Calculated properties

## H_i near the HfO2/GaAs(001) interface with Ga termination, 2.5 Å into the GaAs from interface 2, the lower cation-terminated (001) face of GaAs against HfO2, bonded to 1 As at charge +1, bonded to 1 Ga at charge -1
HISS results
remark: one site in one model; its depth differs with its charge; the same calculation in HSE06 missed its lab check
+1/-1 CTL relative to the GaAs VBM: 1.17 eV

## As dangling bond (backed by two Ga and one As) with added OH near the interface of Al2O3 on As-terminated GaAs(001), 1.2 Å deep in GaAs, measured from interface 2, its As-terminated (001) bottom face adjoining Al2O3
HSE06 results
remark: one site in one model; one charge is only metastable; a lower structure may be missing; the passivant also bonds to other atoms; a nearby site is lower; a lower state of another sort isn't counted; this method missed its lab check
0/-1 CTL relative to the GaAs VBM: 1.27 eV

## vacant P site near the interface of pseudomorphic In0.5Ga0.5P on GaAs(001), 6.3 Å from interface 1 on the In0.5Ga0.5P side, at a site with 2 Ga and 2 In nearest neighbours
r2SCAN results
remark: one site in one model; one charge is only metastable; includes a wider rearrangement of the stack; the same calculation in HSE06 missed its lab check
-1/-3 CTL relative to the GaAs VBM: 1.05 eV
-2/-3 CTL relative to the GaAs VBM: 1.07 eV

## near-interface H interstitial at coherently strained Al0.25Ga0.75As on GaAs(001), z = 0.1 Å into GaAs from interface 1, at charge +1 1 As and 1 Ga neighbours, at charge -1 1 Ga neighbours
HSE06 results
remark: one site in one model; this method missed its lab check
+1/-1 CTL relative to the GaAs VBM: 0.80 eV
distance below the GaAs CBM of the Fermi level at which charge states +1 and -1 have equal formation energy: 0.45 eV
+1/-1 CTL relative to the Al0.25Ga0.75As VBM: 0.93 eV
distance below the Al0.25Ga0.75As CBM of the Fermi level at which charge states +1 and -1 have equal formation energy: 0.64 eV